## 0.25 ML O(hcp)/Ru(0001)-(2×2), surface Ru atom (bonded to 9 Ru, and to O of the adsorbate; 1.2 Å below the adsorbate-free surface's top heavy atom) beside intact adsorbed MeOH, coverage = 0.99/nm2
r²SCAN ΔSCF on r²SCAN+rVV10 geometries results
binding energy E$_b$ of the ruthenium 3d5/2 level with respect to the Fermi energy after calibration to one experimental line: 279.70 eV
ruthenium 3d5/2 core-electron binding energy shift (ΔCEBE) from the same level in the substrate: -0.29 eV
Ru 3d5/2 XPS shift due to initial-state effects, measured from the substrate's own peak: -0.26 eV
final-state term of ΔE$_B$(Ru 3d5/2) relative to the substrate peak: -0.03 eV